compound & case & theory & remark & result \\
\hline
ZnCl adsorbed on Co(0001) & - & RPBE//rev-vdW-DF2 & the same calculation in rev-vdW-DF2 missed its lab check & formation energy (reference species: Zn(s), HCl(g), H$_2$(g)) -1.38 eV \\
CH$_3$CH(CH$_3$)NCHCNCH(CH$_3$)CH$_3$ adsorbed on CoSi(100) exposing both Co and Si atoms & - & optB88-vdW//rev-vdW-DF2 & the same calculation in rev-vdW-DF2 missed its lab check & E$_{form}$ (ref. CH$_4$(g), NH$_3$(g), H$_2$(g)) 5.43 eV \\
Cl_i in a melt-quenched a-InGaZnO$_4$ model, dT/dt = -270 K/ps during the quench & for E$_F$ at the CB minimum and ½Cl$_2$ as the reservoir, at the position where Cl settles at charge -1 as chloride, with bond distances to Zn of 2.27, 2.31 and 2.80 Å & HISS & a learned potential made the glass; not checked against measurements; one site in one model & E$_f$ (q = -1) -1.65 eV \\
amorphous indium gallium zinc oxide (In:Ga:Zn = 4:1:1 in atomic ratio) with interstitial oxygen & at a site where it rests at charge 0 as a peroxide ion, with O bonded to In at 2.12 Å, Ga at 2.18 Å, and O bonded to Zn at 1.97 Å, In at 2.12 Å, Fermi level at the conduction band minimum, against ½O2 & HSE06 (relaxed in HSE06) & a learned potential made the glass; not checked against measurements, and a related check on crystals missed; one site in one model; includes a lasting rearrangement of the glass; a lower form of another sort isn't counted; the glass itself moved as HSE06 relaxed it & E$_f$ (q = -1) 0.24 eV \\
cyclo-[C(C(C)(CH$_3$))CHCC(C)CHCH] on Ru(10-11) & - & RPBE//rev-vdW-DF2 & the same calculation in rev-vdW-DF2 missed its lab check & formation energy w.r.t. CH$_4$(g) + H$_2$(g) 12.15 eV \\
interstitial O in amorphous Ga-Zn oxide (Ga:Zn = 5:1) & at a site where it rests at charge 0 as a peroxide ion, with O bonded to Ga at 1.94 Å, Ga at 2.03 Å, and O bonded to Ga at 1.91 Å, Ga at 2.08 Å, Fermi level at the conduction band minimum, against ½O2 & HSE06 & a learned potential made the glass; not checked against measurements, and a related check on crystals missed; a single hole may be bound too weakly; one site in one model; a lower form of another sort isn't counted & E$_f$ (q = -1) -0.11 eV \\
Ir(C2H4) adsorbed on Ir(111) & - & r2SCAN+rVV10//rev-vdW-DF2 & the same calculation in rev-vdW-DF2 missed its lab check & formation energy (reference species: Ir(s), CH$_4$(g), H$_2$(g)) 2.20 eV \\
AlCl3I adsorbed on Al-terminated Al3Ti(110) & - & rev-vdW-DF2 & this method missed its lab check; some starts fell apart, so it may be short-lived & formation energy referenced to solid Al and gas-phase HCl, HI and H$_2$ -5.80 eV \\
interstitial Cl in amorphous In-Ga-Zn oxide (In:Ga:Zn = 1:3:2) & at a site where it rests at charge -1 as a chloride ion, with Cl bonded to Zn at 2.56 Å, In at 2.56 Å, Zn at 2.65 Å, Zn at 2.74 Å, Fermi level at the conduction band minimum, against ½Cl2 & DD-PBE0 & a learned potential made the glass; not checked against measurements; one site in one model & E$_f$ (q = -1) -0.82 eV \\
CCHCHCHC/C54-TiSi$_2$(131) (Si/Ti-terminated, axis convention a < b < c) & - & r2SCAN+rVV10//rev-vdW-DF2 & the same calculation in rev-vdW-DF2 missed its lab check & formation energy w.r.t. CH$_4$(g) + H$_2$(g) 5.65 eV \\
O monovacancy close to the am-Al$_2$O$_3$/beta-Ga$_2$O$_3$(-201) heterointerface & 5.4 Å into the amorphous Al2O3 from interface 2, at a site bonded to 3 Al, Fermi level at the VBM of β-Ga2O3, against O2 molecules & HSE06 & one site in one model; not converged with the cell's size; not checked against measurements & E$_f$ (q = +1) 2.10 eV \\
substitutional hydrogen on an oxygen site, H_O, in amorphous indium gallium zinc oxide (In:Ga:Zn = 1:2:1) & mean across sites, E$_F$ at CBM, reservoirs ½O$_2$ and ½H$_2$ & HISS & a learned potential made the glass; not checked against measurements & E$_f$ (q = +1) 3.85 eV \\
Ta((CH3)3CN)N adsorbed on N-terminated ε-TaN(10-11) & - & optB88-vdW//rev-vdW-DF2 & the same calculation in rev-vdW-DF2 missed its lab check & formation energy referenced to solid Ta and gas-phase CH$_4$, NH$_3$ and H$_2$ 0.02 eV \\
Rh(CH$_2$CHCH$_2$)$_2$(CH$_2$CHCH) on Rh(111) & - & RPBE//rev-vdW-DF2 & the same calculation in rev-vdW-DF2 missed its lab check & formation energy (reference species: Rh(s), CH$_4$(g), H$_2$(g)) 10.92 eV \\
F_i in a-Ga-Zn-O (Ga:Zn = 1:1) & fluoride site at q = -1, F–Zn bond lengths 1.97, 2.08 and 2.25 Å, E$_F$ at the CBM, referenced to ½F$_2$ & HSE06 (relaxed in HSE06) & a learned potential made the glass; not checked against measurements; one site in one model & E$_f$ (q = -1) -3.21 eV \\
H2O/2OH defect from one additional water molecule in amorphous In-Ga-Zn-O (cation composition 2:1:1) & at a site beside a void where it rests at charge 0 as a whole molecule, with O bonded to Zn at 2.11 Å, Fermi level at the conduction band minimum, against water vapour & HSE06 & a learned potential made the glass; not checked against measurements, and a related check on crystals missed; without dispersion; one site in one model & E$_f$ (q = 0) -0.89 eV \\
Al(N(CH3)2)(CH3) adsorbed on Mo(321) & - & RPBE//rev-vdW-DF2 & the same calculation in rev-vdW-DF2 missed its lab check & formation energy referenced to solid Al and gas-phase CH$_4$, NH$_3$ and H$_2$ 1.19 eV \\
SiClN(C(CH3)(NCH3))(CH3) adsorbed on Si-terminated IrSi(011) (axes b < a < c) & - & RPBE//rev-vdW-DF2 & the same calculation in rev-vdW-DF2 missed its lab check & formation energy against CH$_4$(g), NH$_3$(g), SiH$_4$(g), HCl(g) and H$_2$(g) 2.59 eV \\
cyclo[C(CH3)(SiCl2)CHCHCHCH] adsorbed on Sc/Si-terminated ScSi(010) (axes c < a < b) & - & r2SCAN+rVV10//rev-vdW-DF2 & the same calculation in rev-vdW-DF2 missed its lab check; some starts fell apart, so it may be short-lived & formation energy ΔE$_f$ with respect to gaseous CH$_4$, SiH$_4$, HCl and H$_2$ 3.28 eV \\
adsorbed CH$_2$CNCH on Al-terminated RuAl(100) & - & optB88-vdW//rev-vdW-DF2 & the same calculation in rev-vdW-DF2 missed its lab check & E$_{form}$ (ref. CH$_4$(g), NH$_3$(g), H$_2$(g)) 4.02 eV \\
F_O in amorphous In-Ga oxide (In:Ga = 3:1) & O site, d(In–O) = 2.06, 2.07, 2.10 Å in the defect-free cell, E$_F$ = E$_{CBM}$, chemical potentials from ½F$_2$ and ½O$_2$ & HISS & a learned potential made the glass; not checked against measurements; one site in one model & E$_f$ (q = +1) -1.13 eV; E$_f$ (q = -1) 0.48 eV \\
interstitial H near the interface of SiO$_2$ on Si$_{0.75}$Ge$_{0.25}$(001) strained to Si & 8.3 Å into the Si0.75Ge0.25 from interface 1, bonded to 1 Ge + 1 Si at charge +1, bonded to 1 Si at charge -1, Fermi level at the VBM of Si0.75Ge0.25, against H2 molecules & HISS & one site in one model; not checked against measurements & E$_f$ (q = +1) 0.96 eV; E$_f$ (q = 0) 1.86 eV; E$_f$ (q = -1) 2.38 eV \\
+2 charged peroxide defect (self-trapped holes) in amorphous indium gallium zinc oxide (In:Ga:Zn = 2:1:3) & on atoms within a few Å of an O site at the top of the valence band, originally bonded to Ga at 1.98 Å, Zn at 2.02 Å, In at 2.22 Å, In at 2.30 Å, Fermi level at the conduction band minimum, against the perfect film & HSE06 (relaxed in HSE06) & a learned potential made the glass; not checked against measurements, and a related check on crystals missed; one site in one model & E$_f$ (q = +2) 3.53 eV \\
W(OH) on Si-terminated tetragonal WSi$_2$(112) & - & RPBE//rev-vdW-DF2 & the same calculation in rev-vdW-DF2 missed its lab check & formation energy (reference species: W(s), H$_2$O(g), H$_2$(g)) -0.48 eV \\